Simulation summary

* polar o-phase of Hf₀.₅Zr₀.₅O₂ (Pca2₁), zero external stress, one Hf₁₆Zr₁₆O₆₄ SQS supercell, one domain, index 1 for the long axis and 3 for the polar axis, pointing along P relative to fluorite: DFT (LDA) (remark: not checked against measurements) piezoelectric constant e33 -1.61 C/m², piezoelectric constant e31 -1.24 C/m², piezoelectric constant e32 -1.52 C/m², piezoelectric constant e15 -0.17 C/m², piezoelectric constant e24 0.74 C/m²
* low-density amorphous InGaZnO₄ (5.53 g/cm³), Ga atom (bonded to 4 O at 1.78 to 1.92 Å), non-defective cell, melt-quench realization 4: r2SCAN with semicore states (remark: such values missed their lab check; a learned potential made the glass) quadrupole coupling C_Q of ⁷¹Ga -28.9 MHz
* monoclinic (P21/c) HfO2 with Nb on 6.25% of the cation sites and N on 3.12% of the anion sites, stress-free, one quasi-random Hf30Nb2O62N2 cell: DFT-HSE06 (remark: not checked against measurements) mean optical permittivity 4.45
* amorphous mixed oxide of indium, gallium and zinc in the atomic proportions 1:3:2, O atom (bonded to 1 In and 2 Ga; 3.16 Å from the defect) at an O vacancy (charge +2; the missing O was bonded to 1 In, 1 Ga and 1 Zn; nearest metals In at 2.2 Å, Ga at 2.5 Å, Zn at 2.7 Å, Zn at 3.0 Å and Ga at 3.8 Å): DFT-r2SCAN (remark: such values missed their lab check; a learned potential made the glass; includes a lasting rearrangement of the glass) quadrupole coupling C_Q of ¹⁷O 5.56 MHz, field-gradient asymmetry η 0.49
* rutile-phase TiO₂ containing 2 Al in place of Ti and 1 vacant O site per 16 formula units, lowest arrangement found, (101) film at 0% biaxial strain, space group Fmm2, the ideal rutile cell's axes: r2SCAN+rVV10 (remark: not checked against measurements; functionals give different space groups; for one orientation of the dopants; undoped rutile TiO2 comes out much too soft; includes local shifts around the defects) mean polar displacement of Ti along a 0.034 Å, mean polar displacement of Ti along b 0.034 Å, mean polar displacement of Ti along c 0.000 Å
* dissociative electron attachment to gas-phase BeS yielding S⁻ and Be: r2SCAN-D4//ωB97X-D3(BJ) (remark: not checked against measurements) thermochemical threshold energy at 0 K 1.46 eV
* O(2×2)/Ru(0001) surface with hcp-site O at 1/4 ML coverage, Si atom (bonded to 2 Cl, and to O and Ru of the surface) of intact adsorbed SiCl2, adsorption density 0.99 nm⁻²: r2SCAN ΔSCF on r2SCAN+rVV10 geometries (remark: its lab check passed, but had no case like this; a bond of the surface opens) core-level Si 2p3/2 binding energy (from the Fermi level, calibrated to one measured line) 100.83 eV
* substitutional Cl at the O site in an amorphous SiO₂ stack between Mo(110) electrodes with 1.8 extra O/nm², in amorphous SiO₂, 8.7 Å from the outermost electrode layer at interface 1, site with 2 Si nearest neighbours, areal density 8.9×10¹³ cm⁻²: LAK (remark: one site in one model; the defect moves or rebonds away from this site; another charge is nearly as low) charge state at the electrode's Fermi level 0.00 e, number of Bader electrons that the electrode gains from the defect -0.04, Bader charge of the Cl atom -0.79 e